Computed values

Calculations on Pd2AgSn2 (space group P-3m1) with DFT-PBEsol yield an average DOS within approximately ±0.2 eV of the Fermi level of 0.304 states/eV per atom.